Computed values

| crystal | case | functional | remark | result |
|---|---|---|---|---|
| amorphous indium-gallium oxide (1:5 In:Ga) | Ga atom (bonded to 5 O; 3.82 Å from the defect) at interstitial H (charge -1; as H on metal; nearest metals Ga at 1.6 Å, Ga at 2.6 Å, Ga at 3.1 Å, Ga at 3.2 Å and Ga at 3.3 Å) | LAK on r2SCAN geometries | such values missed their lab check; a learned potential made the glass; usually not the lowest form at this charge | ⁷¹Ga C_Q 11.8 MHz |
| low-density amorphous InGaZnO<sub>4</sub> (5.24 g/cm³) | Ga atom (bonded to 3 O and 1 H; to 4 O without the defect; 1.58 Å from the defect) at an O vacancy holding one H (charge +1; as H on metal; the missing O was bonded to 1 Ga and 2 Zn; nearest metals Ga at 1.6 Å, Zn at 2.0 Å, Zn at 2.1 Å, Zn at 3.4 Å and Ga at 3.6 Å) | r2SCAN meta-GGA | such values missed their lab check; a learned potential made the glass | ⁷¹Ga C_Q 22.0 MHz; asymmetry parameter η of the electric field gradient tensor 0.45 |